Simulation summary

magnesium chromium oxide Mg2Cr3O8 (P-1, No. 2) by r2SCAN+U => bulk modulus 146 GPa
intermetallic MgTa3Ru4 (Pmmm, No. 47) by r2SCAN meta-GGA => bulk modulus 237 GPa
Mg3Pt2 (Immm) by r2SCAN meta-GGA => bulk modulus 100 GPa
ZrZn2Al (P4/mmm) by r2SCAN meta-GGA => bulk modulus 110 GPa
Mg3TiPd4 (P4/mmm) by r2SCAN meta-GGA => bulk modulus 104 GPa
barium cobalt ruthenium oxide BaCoRuO6 (P312, No. 149) by r2SCAN+U => bulk modulus 101 GPa
C6H10CoO6 (C2/c, No. 15) by r2SCAN+U+rVV10 => bulk modulus 37 GPa
AlC3NH8Cl2 (P-1, No. 2) by r2SCAN+rVV10 => bulk modulus 11 GPa